When the Ga_In–Fᵢ center in bixbyite In₂O₃ (charge 0, spin 1/2, on the In site with 6 O at a mean 2.18 Å, about C1 symmetry, nucleus: In with 6 O at 2.13 to 2.24 Å, 4.47 Å from the atom with the most spin) is calculated with DD-PBE0 on HSE06 geometries (remark: the isotropic part lacks core polarization), the ¹¹⁵In isotropic hyperfine constant is -24.7 MHz and the ¹¹⁵In anisotropic HF coupling A_aniso (A∥ = A_iso + 2A_aniso) is 2.51 MHz. When the V_In–Hᵢ center in zincblende InP (charge -1, spin 1/2, about Cs symmetry, nucleus: In with 4 P at 2.53 to 2.59 Å, 6.41 Å from the atom with the most spin, mean of 2 alike) is calculated with DD-PBE0 on HSE06 geometries (remark: the isotropic part lacks core polarization), the ¹¹⁵In isotropic hyperfine constant is 31.2 MHz and the ¹¹⁵In anisotropic HF coupling A_aniso (A∥ = A_iso + 2A_aniso) is 4.15 MHz.